{"formula": "Zr(NEtMe)4 adsorbed on α-cristobalite SiO2(101) with 4.9 F per nm²", "case": "coverage 0.61 per nm², intact", "xc": "r2SCAN+rVV10", "nearest nonbonded approach of adsorbate Zr to surface F [Å]": 3.29, "largest change in Zr-N bond length on adsorption [Å]": -0.012}